monoclinic InGaS3 [No. 9]
functional: WC
me*: 0.20 mₑ

trigonal CdMn2Br6 [No. 162], free-standing 2D crystal, number of layers: 1
functional: HISS
remark: doubtful
me*: 0.46 mₑ

SnPtO4 [C2/m], sheet, 3 layers
functional: r2SCAN+D3(BJ)
remark: doubtful
me*: 1.55 mₑ

monoclinic ordered GaSe0.25S0.75 [No. 12], free-standing 2D crystal, 2 ML
functional: r2SCAN+D3(BJ)
me*: 0.24 mₑ

monoclinic Ca5MgTe6 [No. 12]
functional: SG4
remark: doubtful
me*: 0.36 mₑ

tetragonal BaSrLa2F10 [No. 139]
functional: PBEsol+D3
remark: doubtful
me*: 7.89 mₑ

MgZrTiO5 [C2/m]
functional: r²SCAN
remark: doubtful
me*: 3.49 mₑ

orthorhombic Y3NbO7 [No. 20]
functional: OFR2
me*: 1.16 mₑ

triclinic Cs2H2SSe [No. 2]
functional: r²SCAN
me*: 0.40 mₑ

Zn2SnGeW2O12 [P-3]
functional: PBEsol
me*: 1.18 mₑ

orthorhombic Al3GaP3Sb [No. 38]
functional: vdW-DF3-opt1
me*: 0.31 mₑ

rhombohedral HfTiZrS3Se3 [No. 146]
functional: GLLB-SC
me*: 0.67 mₑ